First-principles data

1. TiSn3Sb5 (space group P-62m): r²SCAN+rVV10 mean atomic volume 26 Å3/atom
2. cubic Rb₆BaI₈(100) surface (space group Fm3̄m): r2SCAN meta-GGA γ_surf 0.1 J m-2
3. monoclinic Ca₂CrOsO₆ (space group P2₁/c): r2SCAN meta-GGA formation energy -2.4 eV/atom
4. triclinic SrHf₇O₁₅ (space group P1̄): r2SCAN meta-GGA magnetic moment 0.0 μB/atom
5. monoclinic PbYF₇ (space group P2₁): r2SCAN meta-GGA mean atomic volume 16 Å3/atom
6. orthorhombic Bi₂Cu₂O₅ (space group Pbcm): r²SCAN+rVV10 calculated direct band gap 1.03 eV
7. LaYH4 (space group R-3m): r2SCAN meta-GGA (remark: the crystal is unstable) decomposition energy per H₂ released 2.07 eV per molecule
8. cubic Ti₅Cu₈Ga₃ (space group Pm3̄m): r2SCAN meta-GGA G-modulus 45 GPa, E 121 GPa
9. NiNb2N4 (space group P4122): r2SCAN meta-GGA formation energy -0.7 eV/atom
10. tetragonal NiPd₂Ag(103) surface (space group P4/mmm): r2SCAN meta-GGA γ_surf 1.4 J m-2
11. orthorhombic Ca₂MoCu (space group Pmc2₁): r2SCAN meta-GGA formation energy 0.0 eV/atom
12. trigonal ZrMn₂Pd₃ (space group P3̄m1): r2SCAN meta-GGA magnetic moment 0.5 μB/atom